HSE06 gives As1 Ni1 P1 Zr2 [P6_3/mmc, #194] a density of states within about 0.2 eV of the Fermi energy of 0.141 states/eV per atom.